Task: estimate the B3LYP-D4/C-PCM with 12 explicit outer waters result for the aqueous species TiF6³⁻ (octahedral structure, 2S + 1 = 2).
Answer: mean bond length from Ti to F 1.999 Å, number of hydrogen bonds donated to the outer waters 0.00 and number of hydrogen bonds accepted from the outer waters 10

Q: What does B3LYP-D4/C-PCM with 12 explicit outer waters give for aqueous [TiF3(OH)(H2O)2] (octahedral, singlet)?
A: The mean bond length from Ti to F is 1.845 Å, the mean bond length from Ti to hydroxide is 1.777 Å, the mean bond length from Ti to water is 2.274 Å, the number of hydrogen bonds donated to the outer waters is 5 and the number of hydrogen bonds accepted from the outer waters is 5.